First-principles data

Task: estimate the SCAN result for Nb2CAl MAX phase (P63/mmc).
Answer: density of states within about 0.2 eV of the Fermi level 0.377 states/eV per atom

Task: estimate the PBEsol result for IrAuGe2 (Pmn21).
Answer: density of states within about 0.2 eV of the Fermi level 0.325 states/eV per atom